[LAK] Ni2MgLa2 (space group P4/mbm), r2SCAN structure: G/A (ballistic) across (001) = 0.476 ×10¹⁵ S/m², G/A (ballistic) across (100) = 0.381 ×10¹⁵ S/m², G/A (ballistic) across (110) = 0.382 ×10¹⁵ S/m², G/A (ballistic) across (101) = 0.476 ×10¹⁵ S/m², G/A (ballistic) across (111) = 0.466 ×10¹⁵ S/m²
[r2SCAN+rVV10] layered hexagonal (held flat) AlN with Zn on 25% of the cation sites and Zr on 25% of the cation sites, stress-free, one quasi-random Al24Zn12Zr12N48 cell (remark: not checked against measurements): unit-cell dimension a = 3.452 Å, lattice parameter c = 4.424 Å